First-principles data

When an A15 Ti3Pd(211) slab is calculated with r²SCAN (remark: on (211), nearest to Ti), the barrier to splitting adsorbed H2S in r2SCAN is 0.13 eV and the transition-state energy for splitting H2S in r2SCAN is -0.963 eV.
When a TmNi3Ga2(30-31) slab (P6/mmm) is calculated with r²SCAN (remark: on (30−31), S nearest to Ni and Tm, H to Ni), the barrier to splitting adsorbed H2S in r2SCAN is 0.07 eV and the transition-state energy for splitting H2S in r2SCAN is -0.87 eV.
We ran r²SCAN on the (112) surface of Pd5TlAs (P4/mmm) (remark: on (112), nearest to Pd) and found that its barrier to splitting adsorbed H2S in r2SCAN is 0.14 eV, its transition-state energy for splitting H2S in r2SCAN is -0.72 eV and its energy of H2S's fragments side by side in r2SCAN is -1.17 eV.
We ran r²SCAN on the (11-21) surface of hexagonal Pd2Ge (P-62m) (remark: on the second side of (11−21), next to Pd) and found that its barrier to splitting adsorbed H2S in r2SCAN is 0.20 eV, its energy of H2S's fragments side by side in r2SCAN is -1.39 eV and its transition-state energy for splitting H2S in r2SCAN is -0.637 eV.
When the (112) surface of La2Pt4ZnSi3 (P-4m2) is calculated with r²SCAN (remark: on (112), S next to La, H to La and Pt), the barrier to splitting adsorbed H2S in r2SCAN is 0.00 eV and the transition-state energy for splitting H2S in r2SCAN is -0.667 eV.
We ran r²SCAN on a CaPd5Ge2(103) slab (Immm) (remark: on (103), S next to Ca, H to Pd) and found that its barrier to splitting adsorbed H2S in r2SCAN is 0.15 eV.
We ran r²SCAN on a PrNiIn(11-21) slab (P-62m) (remark: on the PrNi side of (11−21), S next to Ni and Pr, H to Pr) and found that its barrier to splitting adsorbed H2S in r2SCAN is 0.09 eV and its transition-state energy for splitting H2S in r2SCAN is -0.74 eV.
When a Co4Pt(121) slab (I4/m) is calculated with r²SCAN (remark: on (121), nearest to Co), the barrier to splitting adsorbed H2S in r2SCAN is 0.32 eV and the transition-state energy for splitting H2S in r2SCAN is -0.327 eV.
We ran r²SCAN on a Pd4AuB(20-1) slab (C2/c) (remark: on (20−1), next to Pd) and found that its barrier to splitting adsorbed H2S in r2SCAN is 0.23 eV and its transition-state energy for splitting H2S in r2SCAN is -0.479 eV.
We ran r²SCAN on the (1-11) surface of Pd4Ge (P-1) (remark: on (1−11), next to Pd) and found that its barrier to splitting adsorbed H2S in r2SCAN is 0.15 eV, its energy of H2S's fragments side by side in r2SCAN is -1.31 eV and its transition-state energy for splitting H2S in r2SCAN is -0.628 eV.
We ran r²SCAN on a Ba3Pd2Zn(101) slab (Pnma) (remark: on (101), nearest to Ba) and found that its barrier to splitting adsorbed H2S in r2SCAN is 0.01 eV and its transition-state energy for splitting H2S in r2SCAN is -0.401 eV.
We ran r²SCAN on the (102) surface of Pt2Cu (Pnma) (remark: on (102), nearest to Pt) and found that its barrier to splitting adsorbed H2S in r2SCAN is 0.13 eV and its transition-state energy for splitting H2S in r2SCAN is -0.784 eV.
When a Sr3Pd7B2(0001) slab (R-3m) is calculated with r²SCAN (remark: on (0001), S nearest to Pd and Sr, H to Pd), the barrier to splitting adsorbed H2S in r2SCAN is 0.12 eV and the transition-state energy for splitting H2S in r2SCAN is -0.572 eV.